1. cubic double perovskite Ba$_{2}$UZnO$_{6}$: r²SCAN ε$_{∞}$ (isotropic average) 4.512, orientationally averaged refractive index in the long-wavelength limit 2.124, birefringence (n$_{e}$ − n$_{o}$) 0.000
2. Cd$_{2}$HgSe$_{3}$ (cadmium mercury selenide) [P3m1, no. 156]: r²SCAN B$_{0}$ 51 GPa
3. Ga$_{2}$B$_{3}$N$_{5}$ [Cm, no. 8], ε$_{biax}$ = -0.75% in the (010) plane: PBEsol (remark: doubtful) hole effective mass m$_{h}$* harmonically averaged over directions 0.650 m0
4. intermetallic CoRh$_{6}$Pt [P4/mmm, no. 123]: PBEsol formation enthalpy 0.0 eV/atom
5. Cu$_{2}$HgSiSe$_{2}$Te$_{2}$ [Fmm2, no. 42]: PBEsol cell volume per atom 25 Å^3/atom
6. WNi$_{2}$Si$_{3}$ (tungsten nickel silicide) [Pmc2$_{1}$, no. 26], ε$_{biax}$ = +1.5% in the (100) plane: HSE06 calculated bandgap energy 0.0 eV
7. CuAgCdGeSe$_{2}$Te$_{2}$ [P1, no. 1]: r²SCAN0 calculated bandgap energy 1.5 eV
8. Mo3Fe [Pm-3n], on the lattice of V3Fe: AM05 spin polarisation in the vicinity of the Fermi level 10.76 %, highest spin magnetic moment among all atomic sites 0.330 μB
9. ZrNi$_{2}$Si$_{2}$ (zirconium nickel silicide) [I4/mmm, no. 139]: mBEEF DOS within ~0.2 eV of E$_{F}$ 0.535 states/eV per atom
10. C$_{4}$H$_{10}$N$_{4}$O$_{2}$ [P$\bar{1}$, no. 2], pressure: 4 GPa: r²SCAN+D3(BJ) (remark: doubtful: the cell isn't fully relaxed) hole effective mass m$_{h}$* harmonically averaged over directions 5.822 m0
11. intermetallic Fe$_{7}$Ni [Pmmm, no. 47], ε$_{biax}$ = -2% in the (100) plane: EAM (force field) cell volume per atom 11 Å^3/atom
12. TiPd3Au2 [Cmmm]: HISS cell volume per atom 16 Å^3/atom
13. rhombohedral double perovskite Ba$_{2}$BiTaO$_{6}$, +2.4% [1$\bar{1}$00]/[0001] shear strain: HSE06 (remark: doubtful) hole effective mass m$_{h}$* harmonically averaged over directions 0.393 m0
14. In$_{5}$AlN$_{4}$P$_{2}$ [R3, no. 146]: PET-OMAD-S (machine-learned potential) cell volume per atom 17 Å^3/atom
15. intermetallic Ni$_{5}$RuAl$_{6}$ [Cmmm, no. 65]: r²SCAN DOS within ~0.4 eV of E$_{F}$ 0.453 states/eV per atom, G$_{H}$ 64.20 GPa, polycrystalline Young's modulus (Hill) 172.4 GPa, Voigt-Reuss-Hill Poisson ratio ν$_{VRH}$ 0.343, speed of sound (longitudinal, polycrystalline) 6.477 km s⁻¹, transverse wave speed c$_{T}$ in a polycrystalline solid 3.166 km s⁻¹
16. intermetallic Ni$_{3}$CuAl$_{2}$ [P3m1, no. 156], ε$_{biax}$ = +2.4% in the (11$\bar{2}$0) plane: PBEsol cell volume per atom 12 Å^3/atom